Calculated properties

ordered Mg0.75Zn0.25Te (I-42m, No. 121) by PBEsol -> calculated smallest direct gap 2.003 eV
Ba4Pt2ZnCuSb4 (Imm2, No. 44) by r2SCAN -> lattice constant a 4.625 Å, lattice constant b 19.57 Å, lattice constant c 7.978 Å, density 7.154 g/cm³, mean distance to the nearest neighbour 2.929 Å, shortest distance from Sb to its first shell of neighbours 2.626 Å